Simulation summary

HSE06 predicts that the scandium aluminum oxide ScAl3O6 (#146) has a calculated band gap Eg of 7.2 eV.
PBEsol predicts that δ-H2Ti (#225) (remark: doubtful: the cell is unstable against strain in DFT) has a C11 of 128.1 GPa, a C12 of 163.2 GPa and a C44 of -14.95 GPa.
PET-OMat-S (machine-learned potential) predicts that the silver selenide Ag4Se3 (#166) has a Voigt–Reuss–Hill shear modulus of 8.64 GPa, a Young's modulus (Voigt–Reuss–Hill average) of 24.80 GPa, a C11 of 75.68 GPa, a C12 of 64.08 GPa, a C13 of 54.47 GPa and a C33 of 75.70 GPa.
r²SCAN gives alpha-Ta5Si3 (I4/mcm) (+0.5% biaxial strain in the (110) plane) a calculated band gap Eg of 0.0 eV. When unstrained Ta5Si3 (I4/mcm) is measured, the band gap is 0 eV (metallic, no gap).